optB88-vdW//r2SCAN+rVV10 predicts that the reaction [C4H9S]* + GaCl3 → Cl* + [C4H9S]GaCl2 at a full inhibitor layer of butanethiol (bound by BuSH → C4H9S* + ½ H2; 5.6 per nm²), less one molecule per cell, on bare TiN(100) (1.78 nm² cell) (remark: not checked against measurements; from a constrained structure, not a true saddle; the reference layer relaxed to a lower form; the top may be a constrained point on the way into the layer) has a ΔETS (vs. separated reactants) of -0.07 eV.
optB88-vdW//r2SCAN+rVV10 gives the reaction MoO2Cl2 → MoO2Cl* + Cl* at a full inhibitor layer of acetylacetone (enol) (bound by Hacac + OH* → C5H7O2* + H2O; 3.3 per nm²), less one molecule per cell, on a-HfO2 with a surface OH coverage of 6.7 per nm² (1.19 nm² cell) (remark: not checked against measurements; one patch of a glass that a learned potential made; the inhibitors move aside, over an unknown barrier; the top may be a constrained point on the way into the layer; the top of the way in, as none of the reaction's own was located) a ΔETS (vs. separated reactants) of -0.31 eV and a change in transition-state energy due to the inhibitor (inhibited − uninhibited, most favorable site on each) of 1.20 eV.
transition-state theory on optB88-vdW//r2SCAN+rVV10 predicts that the reaction O-H* + MoO2Cl2 → O-MoO2Cl* + HCl at a full inhibitor layer of (dimethylamino)dimethyl(octyl)silane (bound by SiMe2(nOct)(NMe2) + H* → SiC10H23* + C2H7N; 2.8 per nm²) on amorphous SiO2 with 4.1 OH per nm² (1.45 nm² cell, gas at 10 Pa) (remark: not checked against measurements; an unconfirmed saddle; one patch of a glass that a learned potential made; the separated products may be too high; the slab has a lower form; with estimated vibrations) has a log10(net TOF / s⁻¹) at 250 °C, without competing reactions of -16.1, a log10(net TOF / s⁻¹) at 400 °C, without competing reactions of -12.5 and a log10(net TOF / s⁻¹) at 550 °C, without competing reactions of -10.3.